Simulation summary

According to HISS, a magnesium dopant on an aluminum site (Mg_{Al}) in AgAlSSe in I2_12_12_1 (sublattice concentration 1/8) (remark: doubtful) has a net spin moment of the cell of 1 μB.
According to r²SCAN+D3(BJ), a neutral fluorine vacancy (V_{F}) (site 5 of 6) in BaBi2F12 in P-1 (30-atom host supercell) has a net spin moment of the cell of 1 μB and a largest spin moment on one atom of 0.215 μB.
According to SOGGA, Na substituting for Mg in MgSc2MnO6 in R-3 (1 in 4) has a net spin moment of the cell of 11 μB and a largest spin moment on one atom of 2.644 μB.
At the mBEEF level, a lutetium dopant on a tin site (Lu_{Sn}) in Sr2SnO4 (strontium orthostannate) in P4_2/ncm (sublattice concentration 1/4) shows a net spin moment of the cell of 1 μB and a largest spin moment on one atom of 0.258 μB.
According to MS-PBEl, a zirconium dopant on a zinc site (Zr_{Zn}) in pyrite-type zinc peroxide (sublattice concentration 1/16) has a net spin moment of the cell of 2 μB and a largest spin moment on one atom of 0.286 μB.
At the DFT (PBEsol) level, Co substituting for Hg in zinc-blende HgSe in F-43m (6.25% Co) shows a net spin moment of the cell of 2.926 μB and a largest spin moment on one atom of 2.023 μB.
At the DFT (PBEsol) level, a hydrogen dopant on an oxygen site (H_{O}) in scheelite-type strontium molybdate (2.5% H-doped) shows a net spin moment of the cell of 1 μB.
According to WC, an iron dopant on a cadmium site (Fe_{Cd}) in CdTe (cadmium telluride) (sublattice concentration 1/16) has a net spin moment of the cell of 4.074 μB and a largest spin moment on one atom of 3.116 μB.
According to DFT (PBEsol), a sulfur dopant on a fluorine site (S_{F}) (site 1 of 3) in NiBiF5 in C2/c (sublattice concentration 1/20) (remark: not the ground state; doubtful: the moment doesn't fit the electron count, so bands are partly filled on this k-mesh) has a net spin moment of the cell of 8.889 μB and a largest spin moment on one atom of 1.686 μB.
At the rVV10 level, an antimony dopant on a silicon site (Sb_{Si}) in SiS2 (silicon disulfide) in P2_1/c (sublattice concentration 1/12) shows a net spin moment of the cell of 1 μB and a largest spin moment on one atom of 0.189 μB.
At the DFT (PBEsol) level, a sulfur dopant on a chlorine site (S_{Cl}) (site 2 of 3) in AgCl (silver chloride) in R3m (sublattice concentration 1/12) (remark: doubtful) shows a net spin moment of the cell of 0.484 μB and a largest spin moment on one atom of 0.114 μB.
At the rev-vdW-DF2+U level, a neutral Cu interstitial in KHO in P21/c (24-atom cell) shows a net spin moment of the cell of 0.959 μB and a largest spin moment on one atom of 0.178 μB.